compound, symmetry, system, functional, remark, result
BaNi2Ga2, I4/mmm, "(100) face, film 6.2 angstroms in thickness", GGA-PBEsol, -, specific surface energy 1.0 J m-2
potassium monophosphide, P212121, -, HSE06 hybrid DFT, -, calculated widest gap in the density of states around EF 1.760 eV; calculated HOMO-LUMO energy gap ΔEHL 1.760 eV
Ir2CoAl, P3m1, -, MACE-MPA-0 (machine-learned potential), -, "C44 87.20 GPa; VRH Poisson's ratio 0.305; speed of sound (longitudinal, polycrystalline) 4.924 km/s; transverse elastic wave velocity in the polycrystal 2.610 km/s; Debye temperature ΘD from the average sound velocity 364.4 K"
MgZn6O7, Imm2, "neutral zinc vacancy defect (site 1 of 3), 28-atom host supercell", HSE06 hybrid DFT, -, calculated widest gap in the density of states around EF 1.551 eV; calculated HOMO-LUMO energy gap ΔEHL 0.278 eV; net magnetic moment of the simulation cell (spin only) 2 μB; maximum spin magnetic moment on a single atom 0.450 μB
HfTa5C6, P4/mmm, "neutral carbon vacancy defect (site 4 of 4), 48-atom host supercell", DFT-LDA, -, D(E) averaged from about 0.4 eV below to about 0.4 eV above EF 0.313 states/eV per atom
K2PdTe2, Immm, "(100) face, film 10.0 angstroms in thickness", vdW-DF-cx, -, calculated band gap Eg 0.0 eV
anti-CdCl2-type caesium oxide, -, "(11-20) face, film 10.3 angstroms in thickness", SevenNet-l3i5 (machine-learned potential), -, specific surface energy 0.2 J m-2
HgGeSe, P3m1, "(11-20) face, film 7.9 angstroms in thickness", WC, -, electron affinity χ 4.0 eV
YbRu2Ge2, I4/mmm, "neutral Ge vacancy, 25-atom cell", AM05, doubtful, D(E) averaged from about 0.4 eV below to about 0.4 eV above EF 0.635 states/eV per atom
Mg4LaZn8, C2/m, "neutral zinc vacancy defect (site 2 of 4), 26-atom host supercell, chemical potentials taken from the elemental phases", vdW-DF, doubtful: it includes the strain energy of another functional's geometry, formation energy E_f 1.0 eV
Sn2GeSi3N8, Cm, "S substituting for N (site 1 of 6), 1 in 16", MACE-MPA-0 (machine-learned potential), -, substitutional energy 1.6 eV
AuGaBrI3, P1, "sheet, 1 layer", DFT-LDA, doubtful: it includes the strain energy of another functional's geometry, formation energy per atom -0.6 eV atom⁻¹